With RPBE//rev-vdW-DF2, we obtain for the reaction Mo(N(CH3)2)4* → Mo(N(CH3)2)3* + N(CH3)2* on Mo(110) precovered with 14.3 Zn per nm² (1.75 nm² cell) (remark: DFT didn't follow the whole path; it binds differently on the clean surface) an E_TS(covered) − E_TS(clean), both relative to the gas phase of 3.10 eV.
With RPBE//rev-vdW-DF2, we obtain for the step CH3OH* → CH3* + OH* on the (211) surface of rhodium precovered with 1.7 (EtCp) per nm² (1.78 nm² cell) (remark: a lower path, on which other bonds change too, may exist; the clean surface's cell may differ in width) an E_TS(covered) − E_TS(clean), both relative to the gas phase of 0.29 eV.
Calculations on the reaction Ir(hfac)(CO)2* → Ir(CO)2* + hfac* on Ir(111) precovered with 4.3 C2H5 per nm² (1.61 nm² cell, hfac: hexafluoroacetylacetonate) with optB88-vdW//rev-vdW-DF2 (remark: the same calculation in rev-vdW-DF2 missed its lab check on clean surfaces' barriers; the barrier may be too high, as the path starts above the reactants' lowest state; the clean surface's value is doubtful) yield an E_TS(covered) − E_TS(clean), both relative to the gas phase of 2.23 eV.
With optB88-vdW//rev-vdW-DF2, we obtain for H elimination from adsorbed Rh(CH2CHCH2)(CO)2 to adsorbed Rh(CH2CHCH)(CO)2 on Si-terminated RhSi(011) (MnP-type, lattice axes b < a < c) carrying 20.2 Rh/nm² (1.58 nm² cell) (remark: the same calculation in rev-vdW-DF2 missed its lab check on clean surfaces' barriers; the barrier may be too high, as the path starts above the reactants' lowest state; it binds differently on the clean surface) an E_TS(covered) − E_TS(clean), both relative to the gas phase of -2.15 eV.